DFT results

## BCl6Sc4 (Pbam)
DFT (r2SCAN) results
free-carrier plasma energy without interband screening: 1.53 eV
minimum unscreened plasma energy over polarizations: 0.64 eV
lowest plasmon energy ħω_pl: 1.13 eV
transparency window width above the plasmon energy: 0.40 eV
solar absorptance α_s (opaque): 78 %
visible light transmission (VLT) through a 10 nm film: 64 %

## Au4YZn (C2/m)
DFT (r2SCAN) results
free-carrier plasma energy without interband screening: 4.66 eV
minimum unscreened plasma energy over polarizations: 4.04 eV
lowest plasmon energy ħω_pl: 10.57 eV
plasmonic FOM (−Re ε/Im ε) at 633 nm: 0.97
solar absorptance α_s (opaque): 32 %
visible light transmission (VLT) through a 10 nm film: 34 %

## B2Ta2V3 (C2/m)
DFT (r2SCAN) results
E_f: -0.54 eV per atom

## Mg2FeMoO6 (P1)
r2SCAN+U shifted to the HSE06 gap results
refractive index at 589 nm for light polarized at 46° to b: 1.80
refractive index at 42° from [001] at a wavelength of 589 nm: 2.18
index of refraction at 589 nm along a principal axis tilted 40° from a: 2.43

## I4LiV (P-1)
r2SCAN+U+rVV10 results
effective mass of electrons: 3.90 m0

## AuBaTe3Y (P21/m)
r2SCAN+rVV10 results
electron DOS effective mass: 0.47 m0
effective conduction band density of states (300 K): 8.1e+18 cm^-3
energy separation to the next conduction band: 0.28 eV
hole effective mass m_h*: 0.52 m0
m*_DOS,h: 0.81 m0
effective density of states at the valence band edge at 300 K: 1.8e+19 cm^-3

## AlNiO4Sc (Imma)
r2SCAN+U results
energy above the convex hull: 55 meV/atom
ρ: 4.43 g/cm3

## Ga4Nb3Zr2 (P21/c)
DFT (r2SCAN) results
volume: 17.9 Å³/atom

## C34H26Co2N8O10 (P-1)
r2SCAN+rVV10 results
average Bader volume per Co atom: 11.5 Å^3
average Bader volume per C atom: 10.2 Å^3
average Bader volume per O atom: 17.1 Å^3
average Bader volume per N atom: 13.2 Å^3
average Bader volume per H atom: 5.2 Å^3

## DyNi2Ge2 (I4/mmm)
DFT (r2SCAN) results
wavelength of the reflectance dip: 580 nm
dip reflectivity R_dip: 36 %

## InLaMnSe3 (P21/m)
r2SCAN+rVV10 results
electron DOS effective mass: 3.5 m0
effective conduction band density of states (300 K): 1.7e+20 cm^-3
energy difference from the first conduction band to the next with the same spin: 0.00 eV
hole effective mass m_h*: 0.89 m0
m*_DOS,h: 0.84 m0
effective density of states at the valence band edge at 300 K: 1.9e+19 cm^-3

## Ir4Mn3V (Pmmm)
DFT (r2SCAN) results
D(E_F) with spin-orbit interaction: 0.53 per eV per atom
SOC-corrected cohesive energy: 5.48 eV per atom

## In2LiPd (Fm-3m)
DFT (r2SCAN) results
DOS at E_F: 0.25 per eV per atom

## C18H15Cl6NO5 (P1)
r2SCAN+rVV10 results
d_NN(C–Cl): 1.72 angstrom

## triclinic NiO6V2
r2SCAN+U shifted to the HSE06 gap results
photon energy at which the direct absorption coefficient reaches 1 μm⁻¹: 3.39 eV
computed excess of the optical onset over the energy gap: 0.13 eV
photon energy at which the direct absorption coefficient reaches 10 μm⁻¹: 3.84 eV
optical absorption coefficient for vertical transitions at a wavelength of 589 nm: 0.00 per μm
limiting efficiency of a 0.5-micrometre-thick solar cell based on the direct absorption spectrum: 1.8 %

## LiCu2Ge (Fm-3m)
DFT (r2SCAN) results
wavelength of the reflectance dip: 570 nm
dip reflectivity R_dip: 7 %

## SrZn2Al4 (Cmmm)
DFT (r2SCAN) results
ρλ along the worst axis: 27.6 ×10⁻¹⁶ Ω m²

## AuIn2Pd2 (Cmc21)
DFT (r2SCAN) results
plasma frequency: 5.61 eV
RMS Fermi velocity: 8.20 ×10⁵ m/s
bulk resistivity × electron mean free path: 13.4 ×10⁻¹⁶ Ω m²
minimum unscreened plasma frequency: 4.67 eV
ħω_p (max): 6.47 eV
product of bulk resistivity and mean free path (ρ_0λ) along the optimal axis: 11.0 ×10⁻¹⁶ Ω m²

## Cs3Mg2PuBr9 (P-3m1)
r2SCAN+U results
size of the spin moment per plutonium atom with spin-orbit interaction included: 5.38 μ_B
total spin magnetic moment with spin-orbit coupling: 5.87 μB per formula unit

## CaLaSb4 (Cmmm)
r2SCAN+rVV10 results
D(E_F) with spin-orbit interaction: 0.31 per eV per atom

## AgSrTe3Y (P21/m)
r2SCAN+rVV10 results
hole mass along the b-axis: 0.24 m0
effective hole mass along a direction tilted 16° from the normal to the b–c plane: 1.3 m0
m_h at 16° to [001]: 4.5 m0

## SmH2 (Fm-3m)
DFT (r2SCAN) results
Im ε_inter at ħω = 0.5 eV: 0.00
Im ε_inter at ħω = 0.75 eV: 0.00
Im ε_inter at ħω = 1 eV: 0.00
Im ε_inter at ħω = 1.25 eV: 0.00
Im ε_inter at ħω = 1.5 eV: 0.00
Im ε_inter at ħω = 2 eV: 1.6

## P4Sc5Se (I4/m)
DFT (r2SCAN) results
450 nm reflectance: 38 %
550 nm reflectance: 38 %
633 nm reflectance: 36 %
650 nm reflectance: 36 %

## Cu10Fe4S20Sn5Zn (I-42m)
DFT (r2SCAN) results
modulus of elasticity in shear: 29.9 GPa
Young's modulus of elasticity: 79.4 GPa
negative ratio of transverse to axial strain: 0.33
ρ: 4.54 g/cm3
bulk modulus −V(∂P/∂V): 76.5 GPa
universal elastic anisotropy index: 1.0